First-principles data

Compound & Case & Method & Remark & Result \\
\hline
In(NMe2)3 adsorbed on hydroxylated wurtzite ZnO(0001), with 5.6 bridging OH per nm² & coverage 0.92 per nm², intact & RPBE-D3//r²SCAN+rVV10 & not checked against measurements; the slab has an unscreened polarization field; counts from the monomer, though the vapour can be largely dimers; a bond of the surface opens & energy of adsorption, negative when adsorption is favorable -3.61 eV \\
AlMe2(OiPr) adsorbed on fluorinated α-Al2O3(0001), with 15.3 bridging F per nm² & not dissociated, surface concentration 0.73E14 cm-2 & rev-vdW-DF2//r²SCAN+rVV10 & not checked against measurements; counts from the monomer, though the vapour can be largely dimers & energy of adsorption, negative when adsorption is favorable -0.42 eV \\
atomic N adsorbed on TiN(111), with a full layer of O in the places of the next N & adsorbate loading of 1.08 per nm² & r²SCAN+rVV10 & not checked against measurements; an idealized termination; a bond of the surface opens & energy of adsorption, negative when adsorption is favorable -1.86 eV; ΔE$_{ads}$ relative to ½ N$_2$(g) 2.94 eV \\
SiH2(NHtBu)2 adsorbed on bare Mo(110) & not dissociated, surface concentration 0.65E14 cm-2 & rev-vdW-DF2 & the same calculation in r2SCAN+rVV10 missed its lab check; at best metastable, as a reacted form is lower in r2SCAN+rVV10 & energy of adsorption, negative when adsorption is favorable -3.38 eV \\
RuCp2 adsorbed on dried amorphous SiO2, with strained, exposed Si and 1.4 free OH per nm² & not dissociated, surface concentration 0.69E14 cm-2 & RPA@PBEsol//r²SCAN+rVV10 & not checked against measurements; one small patch, and a learned potential made the glass; the surface is metastable, as it has a lower form & energy of adsorption, negative when adsorption is favorable -0.59 eV \\
CO$_2$ on H-terminated Si(110), all top-layer Si dangling bonds capped by H & not dissociated, surface concentration 0.80E14 cm-2 & rev-vdW-DF2//r²SCAN+rVV10 & not checked against measurements & energy of adsorption, negative when adsorption is favorable -0.13 eV \\
GaMe3 adsorbed on hydroxylated monoclinic HfO2(-111), with 2.3 terminal OH and 2.3 bridging OH per nm² & not dissociated, surface concentration 0.76E14 cm-2 & HSE06-D3//r²SCAN+rVV10 & not checked against measurements & energy of adsorption, negative when adsorption is favorable -1.36 eV \\
hydroxylated monoclinic ZrO$_2$($\bar{1}$11) (4.5 bridging OH per nm²) with adsorbed Si$_2$H$_6$ & not dissociated, surface concentration 0.75E14 cm-2 & rev-vdW-DF2//r²SCAN+rVV10 & not checked against measurements; a bond of the surface opens & energy of adsorption, negative when adsorption is favorable -0.54 eV \\
SiH$_4$ on β-Si$_3$N$_4$(0001) with surface coverages of 6.0 NH$_2$/nm² and 6.0 NH/nm² & not dissociated, surface concentration 0.67E14 cm-2 & ωB97M-V//r²SCAN+rVV10 & not checked against measurements & energy of adsorption, negative when adsorption is favorable -0.27 eV \\
Ta(NMe2)5 adsorbed on bare Ru(0001) & not dissociated, surface concentration 0.99E14 cm-2 & r²SCAN+rVV10 & this method missed its lab check; at best metastable, as a reacted form is lower in r2SCAN+rVV10 & energy of adsorption, negative when adsorption is favorable -2.40 eV \\
N(CH$_3$)$_3$ adsorbed on NiAl(110) exposing both Al and Ni atoms & - & r²SCAN+rVV10//rev-vdW-DF2 & the same calculation in rev-vdW-DF2 missed its lab check & E$_{ad}$ (negative = bound) -1.10 eV; E$_{form}$ (ref. CH$_4$(g), NH$_3$(g), H$_2$(g)) 1.86 eV \\
SiBr4 adsorbed on bare Ge(100), with buckled dimers (p(2×2)) & coverage 0.78 per nm², intact & rev-vdW-DF2//r²SCAN+rVV10 & the same calculation in r2SCAN+rVV10 missed its lab check; at best metastable, as a reacted form is lower in r2SCAN+rVV10 & energy of adsorption, negative when adsorption is favorable -0.49 eV \\
SiCl4 adsorbed on fluorinated anatase TiO2(101), with 5.2 terminal F and 5.2 bridging F per nm² & coverage 0.86 per nm², intact & ωB97M-V//r²SCAN+rVV10 & not checked against measurements & energy of adsorption, negative when adsorption is favorable -0.37 eV \\
HCN adsorbed on CoSi$_2$(110) exposing both Co and Si atoms & - & RPBE//rev-vdW-DF2 & the same calculation in rev-vdW-DF2 missed its lab check & E$_{ad}$ (negative = bound) -0.78 eV; E$_{form}$ (ref. CH$_4$(g), NH$_3$(g), H$_2$(g)) 2.42 eV \\
Mo(NtBu)2(NMe2)2 adsorbed on bare β-Mo2N(001) & not dissociated, surface concentration 0.69E14 cm-2 & vdW-DF2 & the same calculation in r2SCAN+rVV10 missed its lab check; the surface is metastable, as it has a lower form & energy of adsorption, negative when adsorption is favorable -3.40 eV \\